Computed values

Q: What does r2SCAN meta-GGA give for SrCaCuS₃ (Cmcm)?
A: The elastic tensor component C11 is 104 GPa, the elastic tensor component C12 is 31.4 GPa, the elastic tensor component C13 is 20.6 GPa, the elastic tensor component C22 is 58.8 GPa, the elastic tensor component C23 is 24.6 GPa and the elastic tensor component C33 is 65.3 GPa.